DFT results

1. PdCo₃Si₈ (C2/m): r²SCAN density of states within about 0.4 eV of the Fermi level 0.257 states/eV per atom
2. PbSn₃Ge₄Si₄ (Cm), +1% uniaxial deformation along [010]: rev-vdW-DF2 density of states within about 0.4 eV of the Fermi level 0.066 states/eV per atom
3. NiCo₄Si₁₀ (Immm), under 2 GPa: rSCAN density of states within about 0.4 eV of the Fermi level 0.269 states/eV per atom
4. VTaO₅ (Cmmm): r²SCAN density of states within about 0.4 eV of the Fermi level 0.105 states/eV per atom
5. Mn₂AsCl (P4mm), biaxially strained by +2.4% in the (001) plane: rev-vdW-DF2 (remark: doubtful) density of states within about 0.4 eV of the Fermi level 0.315 states/eV per atom
6. Mo₅TaN₆ (C2/m): GGA-PBE density of states within about 0.4 eV of the Fermi level 0.428 states/eV per atom
7. SnMo₂TiS₈ (C2/m), +2.25% uniaxial deformation along [100]: GFN1-xTB (tight binding) (remark: doubtful: it relaxed to a cell whose proportions differ from the given one's by over 8%) density of states within about 0.4 eV of the Fermi level 0.696 states/eV per atom, energy relative to the unstrained cell 1.900 meV/atom, uniaxial stress, positive in tension 1.096 GPa
8. Ti3Mo5CN7 (Cm), +1.2% biaxial strain in the (010) plane: GGA-PBE density of states within about 0.4 eV of the Fermi level 0.400 states/eV per atom, energy relative to the unstrained cell 5.665 meV/atom, mean in-plane stress, positive in tension 7.778 GPa
9. TaWCN (P3m1): TPSS density of states within about 0.4 eV of the Fermi level 0.282 states/eV per atom
10. HfWN2 (C2/m): PW91 density of states within about 0.4 eV of the Fermi level 0.324 states/eV per atom
11. CuO (P6₃/mmc), biaxially strained by +2% in the (0001) plane: PBE+D3(BJ) (remark: doubtful) density of states within about 0.4 eV of the Fermi level 1.023 states/eV per atom
12. AlNbTiC (P3̄m1), -4.5% uniaxial deformation along [0001]: GGA-PBEsol density of states within about 0.4 eV of the Fermi level 0.368 states/eV per atom, energy relative to the unstrained cell 22.55 meV/atom, uniaxial stress, positive in tension -11.26 GPa
13. VTi₃O₈ (C2/m): GGA-PBEsol (remark: doubtful) density of states within about 0.4 eV of the Fermi level 0.279 states/eV per atom, spin polarisation near the Fermi level 87.51 %
14. Ir2PtCuAl8 (C222), +2.4% uniaxial strain along [001], other dimensions held: RPBE (remark: doubtful: the average over energy may be far from the value at the Fermi level itself, and can even change the other way) density of states within about 0.4 eV of the Fermi level 0.433 states/eV per atom
15. AlTaTiC (P6̄m2): r²SCAN density of states within about 0.4 eV of the Fermi level 0.316 states/eV per atom
16. HfNiSi4 (P2/c), at 3 GPa: GGA-PBE density of states within about 0.4 eV of the Fermi level 0.308 states/eV per atom
17. ordered W₀.₅Mo₀.₅N (C2/m), -1% uniaxial deformation along [010]: GGA-PBE (remark: doubtful: the average over energy may be far from the value at the Fermi level itself, and can even change the other way) density of states within about 0.4 eV of the Fermi level 0.458 states/eV per atom
18. CuAgCo (P3m1), biaxially strained by -4.5% in the (0001) plane: GGA-PBEsol density of states within about 0.4 eV of the Fermi level 0.767 states/eV per atom, largest spin moment on one atom 1.705 μB, energy relative to the unstrained cell 72.08 meV/atom
19. Ga₇CCl₁₂ (R3̄): r2SCAN+D4 density of states within about 0.4 eV of the Fermi level 0.137 states/eV per atom
20. Nb₅TaN₆ (P6̄2m): revPBE density of states within about 0.4 eV of the Fermi level 0.205 states/eV per atom
21. Ti7NiSi8 (Cm), +1.6% biaxial strain in the (100) plane: SCAN density of states within about 0.4 eV of the Fermi level 0.462 states/eV per atom
22. AlTi₂N₃ (P6₃mc), in the unit cell of In₂AlN₃: GGA-PBE density of states within about 0.4 eV of the Fermi level 0.594 states/eV per atom
23. TiCo₆SiGe₅ (P6mm), +1.5% [0001] uniaxial strain, lateral dimensions fixed: GGA-PBE density of states within about 0.4 eV of the Fermi level 0.759 states/eV per atom, spin polarisation near the Fermi level -1.30 %, largest spin moment on one atom 0.238 μB
24. NbTi3O8 (P2/m): GFN1-xTB (tight binding) density of states within about 0.4 eV of the Fermi level 0.338 states/eV per atom, energy relative to the C2/m structure -20.82 meV/atom
25. Ti₆CN₅ (P2/m), -3% uniaxial deformation along [010]: r²SCAN density of states within about 0.4 eV of the Fermi level 0.374 states/eV per atom, energy relative to the unstrained cell 13.38 meV/atom, uniaxial stress, positive in tension -14.90 GPa
26. Sn₃HfSe₈ (Cmmm), under 2 GPa: GGA-PBEsol (remark: doubtful: the average over energy may be far from the value at the Fermi level itself, and can even change the other way) density of states within about 0.4 eV of the Fermi level 0.355 states/eV per atom
27. Co₂NiAs₂Cl₂ (Cm), +1.5% [010]/[001] shear strain: GGA-PBEsol density of states within about 0.4 eV of the Fermi level 0.526 states/eV per atom, energy relative to the unstrained cell 0.403 meV/atom, shear stress 0.548 GPa
28. FeNi2O4 (Fd-3m), +1% biaxial strain in the (001) plane: WC (remark: doubtful) density of states within about 0.4 eV of the Fermi level 0.765 states/eV per atom, energy relative to the unstrained cell 0.552 meV/atom, mean in-plane stress, positive in tension 1.086 GPa
29. Ni₅PtFeMn (Imma): GGA-PBE density of states within about 0.4 eV of the Fermi level 0.720 states/eV per atom, spin polarisation near the Fermi level -26.15 %, largest spin moment on one atom 3.633 μB
30. Sn5Si9 (R3m), on the lattice of Ge5Si9: GGA-PBE density of states within about 0.4 eV of the Fermi level 0.112 states/eV per atom
31. Mo2CuNiAl8 (P4/mmm), -1.2% biaxial strain in the (100) plane: GGA-PBEsol density of states within about 0.4 eV of the Fermi level 0.202 states/eV per atom, energy relative to the unstrained cell 3.387 meV/atom, mean in-plane stress, positive in tension -2.599 GPa
32. TaSi₂CGe₂ (P3m1): GGA-PBE density of states within about 0.4 eV of the Fermi level 0.378 states/eV per atom